product complex of the gas-phase silylation Co(Me-amd)2 + SiH4 → Co(Me-amd)(SiH3) + HMe-amd, quartet; HMe-amd: N,N'-dimethylacetamidine, Me-amd: N,N'-dimethylacetamidinate; ωB97X-D3(BJ); r(Co–N) of the scissile bond: 2.06 Å; Co–N Mayer BO (bond cleaved in the reaction): 0.49; r(H–Si) of the scissile bond: 2.52 Å; H–Si Mayer BO (bond cleaved in the reaction): 0.10; Co-Si bond distance (bond that forms during the reaction): 2.43 Å; Co–Si Mayer BO (bond made in the reaction): 0.85